TiMoN2 (space group P-6m2) by LDA → heat of formation -1.39 eV/atom
BaSrMn2O6 (space group P63/mmc), neutral Ba vacancy, 40-atom cell, from the pure elements by PBEsol (remark: not the ground state) → defect formation enthalpy ΔHf 7.76 eV